{"compound": "Ni2TiTe3", "space_group": "P21/m", "method": "r²SCAN+rVV10", "mass per unit volume [g cm⁻³]": 6.72, "energy of cohesion [eV/atom]": 4.22, "electronic density of states at the Fermi level N(EF) [per eV per atom]": 0.647}
{"compound": "AgCaTe2", "space_group": "No. 4", "method": "r²SCAN", "mass per unit volume [g cm⁻³]": 5.39, "energy relative to competing phases [meV atom⁻¹]": 25, "energy of cohesion [eV/atom]": 3.35, "electronic density of states at the Fermi level N(EF) [per eV per atom]": 0.22}
{"compound": "Pt3C", "space_group": "No. 12", "system": "no spin", "method": "r²SCAN", "mass per unit volume [g cm⁻³]": 17.40, "energy of cohesion [eV/atom]": 6.10, "electronic density of states at the Fermi level N(EF) [per eV per atom]": 0.787}
{"compound": "SnAuMnNbSi", "space_group": "No. 12", "method": "r²SCAN", "mass per unit volume [g cm⁻³]": 9.05, "energy relative to competing phases [meV atom⁻¹]": 156, "energy of cohesion [eV/atom]": 4.46, "electronic density of states at the Fermi level N(EF) [per eV per atom]": 0.40}
{"compound": "rock-salt lanthanum phosphide", "system": "no spin", "method": "r²SCAN", "mass per unit volume [g cm⁻³]": 5.04, "energy of cohesion [eV/atom]": 5.48, "expt.": "LaP (Fm-3m): cohesive energy = 1050 kJ/mol (heats of formation); LaP (cubic, Fm-3m): density = 5.18 g/cm³ (theoretical density)"}
{"compound": "In3AsS6", "space_group": "P1", "method": "r²SCAN+rVV10", "mass per unit volume [g cm⁻³]": 4.62, "energy relative to competing phases [meV atom⁻¹]": 28, "energy of cohesion [eV/atom]": 3.54}
{"compound": "potassium trifluoroargentate(II) (KAgF3)", "space_group": "No. 62", "method": "r²SCAN", "mass per unit volume [g cm⁻³]": 4.21, "energy relative to competing phases [meV atom⁻¹]": -31}
{"compound": "TaInO2", "space_group": "No. 2", "method": "r²SCAN", "mass per unit volume [g cm⁻³]": 8.57, "energy relative to competing phases [meV atom⁻¹]": 106, "energy of cohesion [eV/atom]": 6.07, "electronic density of states at the Fermi level N(EF) [per eV per atom]": 0.17}
{"compound": "Zn2GaO3(NO3)", "space_group": "Cmc21", "method": "r²SCAN+rVV10", "mass per unit volume [g cm⁻³]": 4.46, "energy relative to competing phases [meV atom⁻¹]": 75, "energy of cohesion [eV/atom]": 4.10}
{"compound": "BeTe", "space_group": "P42/mnm", "method": "r²SCAN+rVV10", "mass per unit volume [g cm⁻³]": 4.83, "energy of cohesion [eV/atom]": 3.58, "expt.": "BeTe (F-43m): density = 5.09 g/cm³, cohesive energy = 661 kJ/mol, or 3.43 eV per atom (heats of formation)"}
{"compound": "Ag3Mg3Sc4", "space_group": "No. 99", "method": "r²SCAN", "mass per unit volume [g cm⁻³]": 4.57, "energy relative to competing phases [meV atom⁻¹]": 12, "electronic density of states at the Fermi level N(EF) [per eV per atom]": 0.66}
{"compound": "Ga2Cu3Sb3", "space_group": "No. 44", "method": "r²SCAN+rVV10", "mass per unit volume [g cm⁻³]": 6.73, "energy relative to competing phases [meV atom⁻¹]": 262, "energy of cohesion [eV/atom]": 3.20, "electronic density of states at the Fermi level N(EF) [per eV per atom]": 0.26}
{"compound": "PdRh2Nb", "space_group": "No. 166", "method": "r²SCAN", "mass per unit volume [g cm⁻³]": 11.41, "energy relative to competing phases [meV atom⁻¹]": 6, "energy of cohesion [eV/atom]": 5.88, "electronic density of states at the Fermi level N(EF) [per eV per atom]": 0.72}
{"compound": "MgGe2Se5", "space_group": "No. 20", "method": "r²SCAN+rVV10", "mass per unit volume [g cm⁻³]": 4.67, "energy relative to competing phases [meV atom⁻¹]": 49, "energy of cohesion [eV/atom]": 3.49, "electronic density of states at the Fermi level N(EF) [per eV per atom]": 0.04}
{"compound": "VZnC", "space_group": "P21/m", "method": "r²SCAN", "mass per unit volume [g cm⁻³]": 6.51, "energy relative to competing phases [meV atom⁻¹]": 77, "energy of cohesion [eV/atom]": 4.91, "electronic density of states at the Fermi level N(EF) [per eV per atom]": 0.45}
{"compound": "phosphorus pentoxide (P2O5)", "space_group": "No. 82", "method": "r²SCAN", "mass per unit volume [g cm⁻³]": 2.50, "energy relative to competing phases [meV atom⁻¹]": 51, "energy of cohesion [eV/atom]": 5.04, "expt.": "P4O10 (phase not stated): density = 2300 kg/m³ (298 K), cohesive energy = 6734.3 kJ/mol (enthalpy of atomisation at 298.15 K)"}
{"compound": "HfZr2C", "space_group": "P-31m", "method": "r²SCAN", "mass per unit volume [g cm⁻³]": 8.38, "energy relative to competing phases [meV atom⁻¹]": 35, "energy of cohesion [eV/atom]": 6.88, "electronic density of states at the Fermi level N(EF) [per eV per atom]": 0.54}
{"compound": "VMnO4", "space_group": "No. 8", "method": "r²SCAN+U", "mass per unit volume [g cm⁻³]": 4.45, "energy relative to competing phases [meV atom⁻¹]": 39}
{"compound": "Ga2SbAs3", "space_group": "No. 144", "method": "r²SCAN+rVV10", "mass per unit volume [g cm⁻³]": 5.37, "energy relative to competing phases [meV atom⁻¹]": 267, "energy of cohesion [eV/atom]": 3.04}
{"compound": "ZrMgLu3N5", "space_group": "No. 8", "method": "r²SCAN", "mass per unit volume [g cm⁻³]": 9.34}
{"compound": "Co6Ni4Pd3Cu11", "space_group": "P2/m", "method": "r²SCAN", "mass per unit volume [g cm⁻³]": 9.58, "energy relative to competing phases [meV atom⁻¹]": 62, "energy of cohesion [eV/atom]": 4.25, "electronic density of states at the Fermi level N(EF) [per eV per atom]": 0.63}
{"compound": "IrBaTe3", "space_group": "No. 15", "method": "r²SCAN", "mass per unit volume [g cm⁻³]": 6.92, "energy relative to competing phases [meV atom⁻¹]": 182, "energy of cohesion [eV/atom]": 4.07, "electronic density of states at the Fermi level N(EF) [per eV per atom]": 0.14}
{"compound": "Ca10Cs5Br2Cl2F21", "space_group": "No. 5", "method": "r²SCAN", "mass per unit volume [g cm⁻³]": 3.76, "energy relative to competing phases [meV atom⁻¹]": 46, "energy of cohesion [eV/atom]": 4.91}
{"compound": "CuGaSi2", "space_group": "C2/m", "method": "r²SCAN", "mass per unit volume [g cm⁻³]": 4.53, "energy relative to competing phases [meV atom⁻¹]": 63, "energy of cohesion [eV/atom]": 4.01, "electronic density of states at the Fermi level N(EF) [per eV per atom]": 0.17}